Calculated properties

With r²SCAN, we obtain for Hf₂TaCN₂ in I4mm a ρ × λ parallel to the c axis of 26.93 10⁻¹⁶ Ω m².
Calculations on TaW2Nb2 in I4/mmm with r²SCAN yield a ρ × λ parallel to the c axis of 8.758 10⁻¹⁶ Ω m².